DFT results

rigid-ion Morse (force field) run on ordered Ca0.8Sr0.2O (I4/m, #87) finished: bulk modulus = 108 GPa
PBE0 run on NaHS (I4/m, #87), (001) in-plane biaxial strain of +2.4%, no out-of-plane cell relaxation finished: calculated electronic band gap = 4.59 eV
PBE0 run on ordered Mg0.2Hg0.8Se0.4Te0.6 (R3m, #160) finished: calculated minimum vertical band gap = 0.597 eV
PET-MAD-S 1.6 (machine-learned potential) run on SrNiBr6 (R-3m, #166), in the RaNiBr6 lattice (remark: without LO-TO splitting) finished: maximum zone-center phonon frequency (no LO-TO splitting) = 256 1/cm
PET-OMAD-S (machine-learned potential) run on AlPSSe3 (P1, #1) finished: E_f = -0.41 eV atom⁻¹
DFT-PBEsol run on ordered In0.25Ga0.5Al0.25Sb0.25As0.75 (Amm2, #38) finished: bulk modulus = 60 GPa
DFT-PBEsol run on double perovskite MgLa2GeO6, +2% axial strain in the [11-20] direction finished: static dielectric constant ε0 = 27.7
DFT-r2SCAN run on CuAu-ordered Ga0.5Al0.5N (P-4m2, #115) (remark: doubtful: two programs disagree under PBEsol) finished: average κL at 300 K = 147.2 W m⁻¹ K⁻¹, κL,c(300 K) = 118.4 W m⁻¹ K⁻¹
MACE-MPA-0 (machine-learned potential) run on Al4GeO8 (C2/m, #12) finished: minimum optical phonon frequency ω_min at the Γ point (imaginary modes negative) = 156.9 1/cm
SG4 run on Zr6ZnSn (Pm-3, #200) finished: V/N = 20.9 Å3/atom
DFT-PBEsol run on γ′-Ni3Al (Pm-3m), -1% uniaxial strain along [001] (remark: without LO-TO splitting) finished: maximum zone-center phonon frequency (no LO-TO splitting) = 347 1/cm
DFT-r2SCAN run on BaZrO3 (I4/mcm, #140), (001) biaxial strain, ε = +1.5% (remark: doubtful) finished: static dielectric constant ε0 = 81.0; vs measured: unstrained BaZrO3 (perovskite, Pm-3m): static permittivity = 40 (ceramic)
MACE-MPA-0 (machine-learned potential) run on CuZn2WAs4 (I-42m, #121) finished: minimum optical phonon frequency ω_min at the Γ point (imaginary modes negative) = 43.94 1/cm
DFT-r2SCAN run on SiC3 (P31m, #157) finished: Hill-averaged shear modulus GH = 279.3 GPa, Young's modulus E in the Hill approximation = 637.0 GPa, Γ-point frequency of the computational cell's topmost phonon branch = 1086 1/cm, ΔE_mix vs. P63/mmc Si and P63/mmc C = 255.4 meV atom⁻¹, νH = 0.140, HV (empirical estimate) = 42.17 GPa
DFT-r2SCAN run on Ba2VO4 (I4/mmm, #139), (100) biaxial strain, ε = +1% finished: V/N = 15.4 Å3/atom
DFT-HSE06 run on CrB-type VB, -2.4% uniaxial deformation along [010], cell otherwise fixed (remark: without LO-TO splitting) finished: maximum zone-center phonon frequency (no LO-TO splitting) = 800 1/cm